{"compound": "Ba₂MgAg₃Sn₄", "space_group": "C222", "system": "tin-site arsenic (AsSn) (site 1 of 3), 1 out of 12", "method": "DFT-r2SCAN", "unit cell dimension a [Å]": 6.726, "b-axis lattice constant [Å]": 6.763, "unit-cell parameter c [Å]": 11.92, "average distance from the impurity site to the 4 nearest atoms [Å]": 2.786, "relative change in volume per atom [%]": -0.733}
{"compound": "BaSi", "space_group": "Pnma", "system": "(010) surface, 4.1 Å film", "method": "DFT-PBEsol", "mean NN distance [Å]": 2.746, "vertical distance between the film's topmost and bottommost nuclei [Å]": 2.566, "shortest nearest-neighbor distance [Å]": 2.255}
{"compound": "Ta₂Ru₃Co₃", "space_group": "P4mm", "system": "neutral missing ruthenium atom (VRu) (next to 4 Co, 4 Ru and 4 Ta), relative to the pure elements, supercell of 32 atoms", "method": "DFT-r2SCAN", "defect formation energy [eV]": 2.4}
{"compound": "stannite Cu₂CdSnTe₄", "method": "HISS", "theoretical highest occupied to lowest unoccupied eigenvalue gap [eV]": 1.149}
{"compound": "Zr₈C₃N₄", "space_group": "C2/m", "system": "neutral missing zirconium atom (VZr) (next to 3 C and 3 N), relative to the pure elements, supercell of 30 atoms", "method": "PET-OMAD-S (machine-learned potential)", "defect formation energy [eV]": 7.0}
{"compound": "Cu₂SnSSe₂", "space_group": "Cmc2₁", "system": "(110) face, d_slab = 5.9 Å", "method": "HISS", "remark": "doubtful: it includes the strain energy of another functional's geometry", "surface energy [J/m2]": 0.4}
{"compound": "Sr₆Pt₂Pd", "space_group": "P-31m", "system": "(10-11) face, d_slab = 14.1 Å", "method": "DFT-HSE06", "WF [eV]": 2.6}
{"compound": "ZrTi2Sn2S10", "space_group": "C2/m", "system": "sheet, 1 layer", "method": "rVV10", "electron affinity χ [eV]": 6.0}
{"compound": "Ba₄Cu₄Co₂O₄Se₃S", "space_group": "Amm2", "method": "DFT-HSE06", "remark": "doubtful: it includes the strain energy of another functional's geometry", "formation enthalpy [eV/atom]": -1.5}
{"compound": "HfTa₂VC₃", "space_group": "R3m", "system": "neutral missing tantalum atom (Va_Ta) (site 1 of 2), relative to the pure elements, supercell of 28 atoms", "method": "MS1", "remark": "doubtful: it includes the strain energy of another functional's geometry", "defect formation energy [eV]": 3.9}
{"compound": "Ge₅Si", "space_group": "P2₁/m", "method": "DFT-HSE06", "closest contact distance among atoms other than hydrogen [Å]": 2.403}
{"compound": "Y2Ag2Te3S", "space_group": "Cm", "method": "PET-OMat-S (machine-learned potential)", "Voigt–Reuss–Hill shear modulus [GPa]": 21.06, "polycrystalline Young's modulus (Hill) [GPa]": 54.55, "maximum phonon frequency at Γ (simulation cell) [cm-1]": 247.4, "alloy formation enthalpy from the P-421m parent compounds YAgS₂ and YAgTe₂ [meV per atom]": 16.59, "Voigt-Reuss-Hill Poisson ratio ν_VRH": 0.295, "polycrystalline longitudinal sound velocity [km/s]": 3.465}
{"compound": "Ni3Cu", "space_group": "Pmm2", "method": "r²SCAN+rVV10", "electronic density of states near the Fermi level (within about 0.4 eV) [states/eV per atom]": 1.095, "spin polarisation near the Fermi level [%]": -69.96, "largest on-site spin moment [Bohr magnetons]": 0.726}
{"compound": "Ta₂NbSi₂", "space_group": "P4/mbm", "system": "(100) face, d_slab = 13.4 Å", "method": "MS-B86bl", "remark": "doubtful: it includes the strain energy of another functional's geometry", "surface energy [J/m2]": 2.5}
{"compound": "AgCuNiSn", "space_group": "Ama2", "method": "DFT-PBEsol", "electronic density of states near the Fermi level (within about 0.2 eV) [states/eV per atom]": 0.399, "Voigt–Reuss–Hill shear modulus [GPa]": 31.82, "polycrystalline Young's modulus (Hill) [GPa]": 88.39, "Voigt-Reuss-Hill Poisson ratio ν_VRH": 0.389, "polycrystalline longitudinal sound velocity [km/s]": 4.222, "polycrystalline transverse sound velocity [km/s]": 1.800}
{"compound": "TlOCl", "system": "freestanding sheet", "method": "DFT-PBEsol", "electron affinity χ [eV]": 6.3}
{"compound": "Sc₂InN₃", "space_group": "P4/mmm", "system": "neutral missing nitrogen atom (VN) (next to 4 In and 2 Sc), simulation box of 48 atoms", "method": "DFT-r2SCAN", "mean outward NN displacement Δr around the defect [Å]": 0.029, "displacement d_max of the most displaced host atom [Å]": 0.148}
{"compound": "Al₆P₂As₃Sb", "space_group": "P3m1", "system": "neutral phosphorus-on-arsenic antisite (PAs) (site 3 of 3), relative to the pure elements, supercell of 48 atoms", "method": "DFT-HSE06", "remark": "doubtful: it includes the strain energy of another functional's geometry", "defect formation energy [eV]": -0.2}
{"compound": "MoAl4", "space_group": "P1", "method": "r²SCAN+SOC", "electronic density of states near the Fermi level (within about 0.4 eV) [states/eV per atom]": 0.336}
{"compound": "SrSi₇P₁₀", "space_group": "P1", "method": "LAK", "formation enthalpy [eV/atom]": -0.3}
{"compound": "Ga₄Al₂N₃AsP₂", "space_group": "R3", "method": "DFT-PBEsol", "electronic density of states near the Fermi level (within about 0.4 eV) [states/eV per atom]": 0.091}
{"compound": "Ca₇Pd₂Au₂", "space_group": "Imm2", "system": "(010) face, d_slab = 22.9 Å", "method": "DFT-HSE06", "electronic density of states near the Fermi level (within about 0.2 eV) [states/eV per atom]": 0.459}
{"compound": "V₂MoRu₃", "space_group": "P4/mmm", "system": "neutral vanadium-on-ruthenium antisite (14-fold site), relative to the pure elements, supercell of 24 atoms", "method": "DFT-HSE06", "remark": "doubtful: it includes the strain energy of another functional's geometry", "defect formation energy [eV]": -1.0}
{"compound": "zeta-FeZn₁₃", "system": "zinc-site gallium (GaZn) (site 1 of 5), Ga doping level: 7.69%", "method": "DFT-r2SCAN", "unit cell dimension a [Å]": 10.57, "b-axis lattice constant [Å]": 7.678, "unit-cell parameter c [Å]": 4.906, "average distance from the impurity site to the 12 nearest atoms [Å]": 2.677, "relative change in volume per atom [%]": 0.506}
{"compound": "Sr₂AsPF₂", "space_group": "Pm", "method": "DFT-r2SCAN", "volume [Å³ per atom]": 20}
{"compound": "TiIr₂RhAl₄", "space_group": "R-3m", "system": "(11-20) face, d_slab = 4.3 Å", "method": "DFT-r2SCAN", "remark": "not the ground state", "mean NN distance [Å]": 2.546, "vertical distance between the film's topmost and bottommost nuclei [Å]": 2.925, "shortest nearest-neighbor distance [Å]": 2.511}
{"compound": "SnHfSe₃", "space_group": "P2₁/m", "method": "rVV10", "bulk modulus B0 [GPa]": 32}
{"compound": "Y₃RuGa₃Ge₂", "space_group": "P-62m", "system": "(10-10) face, d_slab = 6.0 Å", "method": "DFT-r2SCAN", "WF [eV]": 3.3}
{"compound": "TaPd", "space_group": "P4/mmm", "system": "neutral missing palladium atom (VPd), simulation box of 32 atoms", "method": "DFT-r2SCAN", "electronic density of states near the Fermi level (within about 0.4 eV) [states/eV per atom]": 0.713}
{"compound": "ordered Sn₀.₅Ge₂.₅C", "space_group": "Pmm2", "method": "DFT-r2SCAN", "mass density [g cm⁻³]": 6.167, "mean NN distance [Å]": 2.122, "unit cell dimension a [Å]": 2.735, "b-axis lattice constant [Å]": 8.902, "unit-cell parameter c [Å]": 5.595, "average nearest-neighbor distance for germanium atoms [Å]": 2.218}
{"compound": "SC16 GaAs", "system": "gallium-site lead (PbGa), 1 out of 16", "method": "PET-OMat-S (machine-learned potential)", "energy of substitution [eV]": 0.9}
{"compound": "BaCa₂Mg₂Sn₂", "space_group": "R-3m", "system": "(10-11) face, d_slab = 8.7 Å", "method": "MACE-MPA-0 (machine-learned potential)", "surface energy [J/m2]": 0.6}